Calculations on As1 Cr1 Fe1 [P-62m] with r²SCAN yield a formation enthalpy of -0.14 eV per atom.

Calculations on I2 Na1 Rb1 [R-3m] with r²SCAN+rVV10 yield a formation enthalpy of -1.57 eV per atom.

With r²SCAN, we obtain for Cu4 Pt1 Zr1 [F-43m] a formation enthalpy of -0.43 eV per atom.

Calculations on Mg3Ni2Ga9 [Immm] with r²SCAN yield a formation enthalpy of -0.19 eV per atom.